Calculated properties

crystal; space group; case; functional; remark; isotropic part of the ⁸⁹Y hyperfine tensor [MHz]; anisotropic ⁸⁹Y hyperfine parameter b (A∥ = a + 2b) [MHz]
cubic Y2O3; Ia-3; Al on Y's site next to Hf on Y's site, charge 0, spin 1/2, on the Y site with 6 O at a mean 2.28 Å and the Y site with 6 O at a mean 2.28 Å, about C1 symmetry, nucleus: Y with 6 O at 2.26 to 2.35 Å, 3.8 Å from the atom with the most spin; DFT-HSE06; "hardly checked against measurements for such a metal; the orbital term is left out, and may be large; the isotropic part lacks core polarization"; -20.9; -2.59